Calculated properties

CsCl-type LiAg [Pm3̄m]; RPBE + Boltzmann transport (remark: the same calculation in r2SCAN missed its lab check); EMFP at 295 K (ρλ product / phonon-limited resistivity) 14.5 nm; current-weighted electron MFP at 295 K 15.4 nm
the gas-phase reaction GaCl2(OSiH3) → GaCl2 + OSiH3; PBE0-D3(BJ); R(Ga-O_LG) in the reactant, LG = leaving group 1.747 Å; total Wiberg-Mayer bond index to the leaving ligand 0.84; relaxed force constant of the bond that breaks 409 N/m; net Bader charge on the leaving group in the reactant -0.63 e; electronic dissociation energy to frozen fragments 423 kJ mol⁻¹
Si dangling bond back-bonded to three C atoms near the Al₂O₃/4H-SiC(0001) interface, 0.8 Å into the 4H-SiC from interface 1, the Si face, (0001), of 4H-SiC against Al2O3, total charge 0, reaction: Si-H → bare Si + H in a nearby bond; RPBE + transition-state theory with a kT/h prefactor (remark: one path at one site in one model; the bonds that change differ from those named; the same calculation in HSE06 missed its lab check); log10 k_f (k_f in s⁻¹, ZPE-corrected) at 125 °C -39.0; log10 k_f (k_f in s⁻¹, ZPE-corrected) at 400 °C -17.5; log10 k_r (s⁻¹, ZPE-corrected, T = 125 °C) 7.6; log10 k_r (s⁻¹, ZPE-corrected, T = 400 °C) 10.0
gaseous Ru(EtCp)Et(CO), name: carbonyl(ethyl)(ethylcyclopentadienyl)ruthenium; binary-encounter-Bethe (BEB) theory on Hartree-Fock orbitals with an ωB97M-V threshold (remark: not checked against measurements; Hartree-Fock's electronic state may differ from DFT's); total EI cross section (50 eV) 27.1 Å²; total EI cross section (70 eV) 29.0 Å²; total EI cross section (100 eV) 28.5 Å²; total EI cross section (200 eV) 23.0 Å²; total EI cross section (500 eV) 13.7 Å²; total EI cross section (1000 eV) 8.33 Å²
homogeneous gas reaction MoO₂Br₂ + NH₃ → Mo(NH₂O)(OH)Br₂ (addition route); PW6B95-D3(BJ)//ωB97X-D3(BJ) (remark: not checked against measurements; part of the path wasn't followed, so the barrier may be higher); relative enthalpy of the triplet transition state for step 1 of 2 at 298 K (separated reactants = 0) 273.4 kJ mol⁻¹
free pair of neutral argon and rubidium atoms, lowest electronic state found, head-on collision, by centre-of-mass energy; scalar-relativistic MP2 (remark: not checked against measurements); distance of closest approach at 1 eV 2.505 Å; distance of closest approach at 3 eV 2.187 Å; distance of closest approach at 10 eV 1.825 Å; distance of closest approach at 30 eV 1.473 Å; distance of closest approach at 100 eV 1.093 Å; distance of closest approach at 300 eV 0.805 Å
substitutional hafnium (Hf_In) with additional hydrogen near the a-HfO₂/a-In₂O₃ heterointerface, 3.0 Å into the amorphous In2O3 from interface 1; TASK (remark: one site in one model; one charge is only metastable; the glass itself may hold the carrier; the same calculation in HSE06 missed its lab check); (+3/+2) charge transition level above the VBM of amorphous In₂O₃ -0.47 eV
RhAl [Pm3̄m], Cᵢ; RPBE (remark: not checked against measurements); formation energy relative to the most stable C site in the extreme Rh-rich limit, where a native defect has zero formation energy 0.40 eV; formation energy relative to the most stable C site in the extreme Al-rich limit, where a native defect has zero formation energy 0.99 eV; formation energy above that of the most favorable C site, for chemical potentials at the middle of their allowed range 0.24 eV
bare Ru(0001), reaction HfCl4 → HfCl3* + Cl* at a full inhibitor layer of diethyl sulfide (bound by Et2S → C2H5S* + C2H5*; 2.5 per nm²), 1.57 nm² cell, gas at 10 Pa; transition-state theory on rev-vdW-DF2//r²SCAN+rVV10 (remark: not checked against measurements; the inhibitors move aside, over an unknown barrier; the product can fall back, so it assumes a further step that takes 1 s; with estimated vibrations); log₁₀ of the net reaction rate per surface site (s⁻¹) at 150 °C, side reactions ignored -8.4; log₁₀ of the net reaction rate per surface site (s⁻¹) at 250 °C, side reactions ignored -7.4; log₁₀ of the net reaction rate per surface site (s⁻¹) at 350 °C, side reactions ignored -8.2
AlN(0001) with 3/4 ML NH₂ and 1/4 ML NH₃ on the top-layer Al atoms, reaction N-H* + Ru(cymene)(chd) → N-Ru(cymene)(chd·H)* (Ru(cymene)(chd) = (1,3-cyclohexadiene)(p-cymene)ruthenium), 1.00 nm² cell; r²SCAN+rVV10 (remark: this method missed its lab check on barriers; a higher saddle may lie on the way; a lower path may exist; crowded by its periodic images; the polar slab has an unscreened field); activation energy E_a referenced to the adsorbed state 2.23 eV; TS energy relative to separated reactants 1.35 eV
SiCl₃OC(CH₃)(CHC(CH₃)(O))(a) fragmentation to acac(a) + SiCl₃(a) on (111)-oriented NiSi₂ with a terminating layer of Si, acac: acetylacetonate; RPBE//rev-vdW-DF2 (remark: not checked against measurements; a lower, chelated state may have been missed); energy change of the surface reaction, each species adsorbed on its own -0.43 eV
β-Ga2O3 [C2/m], Bi on Ga's site, charge 0, on the Ga site with 6 O at 1.94 to 2.07 Å, atom: O with 2 Ga at 1.81 Å and 1 Bi at 2.22 Å, 2.2 Å from the defect; r²SCAN ΔSCF (remark: such values missed their lab check); O 1s BE shift referenced to the same crystallographic site in the pristine host -0.57 eV; O 1s core-level binding energy shift relative to the average over O sites in the perfect crystal -0.44 eV; initial-state component of the oxygen 1s XPS chemical shift, referenced to the same crystallographic site in the defect-free host -0.38 eV; screening contribution to the O 1s binding-energy shift with respect to the corresponding site in the pristine crystal -0.19 eV